Task: estimate the DFT (PBEsol) result for Ba2PdSe (space group R-3m).
Answer: heat of formation -1.13 eV/atom

Task: estimate the MACE-MPA-0+D3(BJ) (machine-learned potential) result for C4O2Se4 (space group P21/c) (remark: doubtful: it relaxed to a cell whose proportions differ from the given one's by over 8%).
Answer: heat of formation 0.02 eV/atom

Task: estimate the hybrid DFT (HSE06) result for monoclinic Pb4CdTe5 (space group C2/m, #12).
Answer: heat of formation -0.45 eV/atom

Q: What does DFT (r2SCAN) give for rhombohedral Sr3Sb2O8 (space group R-3m, #166)?
A: The heat of formation is -2.36 eV/atom.

Q: What does DFT (PBEsol) give for orthorhombic Zr3AlTe (space group Cmcm, #63)?
A: The heat of formation is -0.39 eV/atom.

Q: What does DFT (PBEsol) give for orthorhombic Nb3PbC (space group Cmcm, #63)?
A: The heat of formation is -0.27 eV/atom.

Q: What does DFT (PBEsol) give for monoclinic ZnSn2HgSe4 (space group P2/m, #10)?
A: The heat of formation is -0.33 eV/atom.

Q: What does DFT (r2SCAN) give for monoclinic Cd4Pd6SnPb (space group C2/m, #12)?
A: The heat of formation is -0.42 eV/atom.